First-principles data

- CrAu5 (Cmmm), neutral O interstitial, 24-atom cell: BEEF-vdW DOS within ~0.4 eV of EF 0.407 states/eV per atom, spin polarization near the Fermi level -8.75 %, cell spin magnetic moment 1.503 μB, largest atomic spin magnetic moment 3.685 μB
- GeSi5 (Amm2), Sn substituting for Ge, 1 in 12: HSE06 (remark: doubtful: it includes the strain energy of another functional's geometry) substitution energy 0.53 eV
- ordered CdS0.5Te0.25Se0.25 (I-4): revTPSS directionally averaged hole effective mass (harmonic mean) 0.248 m₀
- Zr4NS (I4_1md), (110) surface plane, 8.4 Å film: r2SCAN+SOC (remark: doubtful: it includes the strain energy of another functional's geometry) γ_surf 1.88 J/m²
- TiCoNiZn (I-4m2), (100) surface, 3.8 Å film: HSE06 DOS within ~0.2 eV of EF 0.649 states/eV per atom
- Sc8Se3S4 (C2/m), substitutional P impurity at the S site (site 3 of 3), 1 in 8: HSE06 DOS within ~0.4 eV of EF 0.365 states/eV per atom
- SrAu2Cu (R-3m), (11-20) surface plane, 11.1 Å film: LDA (remark: doubtful: it includes the strain energy of another functional's geometry) γ_surf 1.03 J/m²
- AgAuAl2O4 (P-6m2), neutral Au vacancy, 32-atom cell, from the pure elements: SevenNet-l3i5+D3(BJ) (machine-learned potential) E_f 0.54 eV
- Ba3Zn2Ge4, film with its surfaces parallel to the (110) planes, about 8 Å thick (on the ordered crystal's own axes), with Hg for the outermost Zn: PBEsol nearest-neighbor distance averaged over all atoms 2.744 Å, vertical distance between the top and bottom atoms 6.862 Å, first-neighbor distance from a substitutional site to the film's host atoms 2.552 Å
- Ga4BAs5 (R3m): HSE12s theoretical largest energy gap near the Fermi level 0.637 eV, theoretical HOMO-LUMO energy gap ΔEHL 0.637 eV
- BaO, (10-10) film, about 8 Å thick, with Pb for the outermost Ba: HISS+SOC (remark: doubtful: the step to a band edge, which was taken from another method's bands, may not hold here) E_vac − E_VBM 5.65 eV
- InBr3 (C2/m), atomically thin sheet, 2 layers: BEEF-vdW E_vac − E_VBM 7.61 eV
- Ag4SiSe4 (Cm), (010) surface, 8.8 Å film: HSE06 E_vac − E_CBM 5.11 eV
- Mo4Pd7Pt (C2): SevenNet-0 (machine-learned potential) formation enthalpy -0.18 eV atom⁻¹
- In3Sn (Pm-3m), neutral C interstitial, 32-atom cell: optB86b-vdW (remark: doubtful) DOS within ~0.4 eV of EF 0.487 states/eV per atom
- Ti3N (R-3c): PET-MAD-S 1.6 (machine-learned potential) formation enthalpy -1.09 eV atom⁻¹
- Mn2Zn5Ga (Pbam), neutral H interstitial defect, 32-atom cell: HSE06 DOS within ~0.4 eV of EF 0.296 states/eV per atom, spin polarization near the Fermi level -29.53 %, cell spin magnetic moment 27.02 μB, largest atomic spin magnetic moment 3.918 μB
- Ti2Rh (I4/mmm), (110) surface plane, 6.4 Å film: HISS work function φ 4.32 eV
- ScPt2Zn (I4/mmm), neutral Sc on the Pt site, 32-atom cell: r²SCAN DOS within ~0.4 eV of EF 0.348 states/eV per atom
- Cd3Hg2Se3S2 (Cm): PET-MAD-S 1.6 (machine-learned potential) polycrystalline shear wave velocity 1.515 km/s, Debye temperature (elastic) 168.0 K
- Hf2Co2Zn (Immm): PET-OMat-S (machine-learned potential) (remark: without LO-TO splitting) highest Γ-point phonon frequency 259 1/cm
- Mn2Rh3Ge, film with its surfaces parallel to the (010) planes, about 13 Å thick (on the ordered crystal's own axes), with Cr for the outermost Mn: HSEsol DOS within ~0.2 eV of EF 0.289 states/eV per atom, spin polarization near the Fermi level 18.12 %, largest atomic spin magnetic moment 4.183 μB
- HfRhSi (Pnma), (010) surface plane, 7.8 Å film: PBEsol γ_surf 2.70 J/m²
- Rh2Ga2Ge (P-3m1), (10-10) surface plane, 3.6 Å film: AM05 DOS within ~0.2 eV of EF 0.669 states/eV per atom
- WSi3O8 (Immm): WC (remark: doubtful: it includes the strain energy of another functional's geometry) E_mix (ref. SiO2 and WO2, both P42/mnm) 185.3 meV per atom
- CuBC4N4 (P-43m), substitutional Se impurity at the N site, 25% Se: PBEsol+SOC cell spin magnetic moment 1 μB, largest atomic spin magnetic moment 0.313 μB, magnitude of the largest atomic orbital magnetic moment 0.109 μB
- ScVO3 (R3c): PBEsol+DMFT highest long-lived on-site d-electron moment in the paramagnetic (PM) phase 1.919 μB, max. d-shell μ_inst 2.137 μB
- YSiO (R-3m), Sb substituting for Si, 1 in 14: r2SCAN+SOC (remark: doubtful: it includes the strain energy of another functional's geometry) substitution energy 1.16 eV
- WCu4 (Pm): HSE06 DOS within ~0.4 eV of EF 0.431 states/eV per atom
- Ga-III (I4/mmm): HSE06 DOS within ~0.2 eV of EF 0.318 states/eV per atom, mean Fermi speed 19.45 10⁵ m/s
- ordered In0.4Al0.6P0.6Sb0.4 (R3m), substitutional Mg impurity at the In site (next to 1 P and 3 Sb), 1 in 8: r²SCAN substitution energy -0.69 eV
- delafossite YCuO2 (R-3m), substitutional Ti impurity at the Y site, 1 in 7: r2SCAN+D3(BJ) (remark: doubtful: the run may have ended in a false, metastable or unconverged electronic or spin state) theoretical largest energy gap near the Fermi level 2.177 eV, theoretical HOMO-LUMO energy gap ΔEHL 0.000 eV [experiment: undoped YCuO2 (phase not stated): optical gap = 3.5 eV]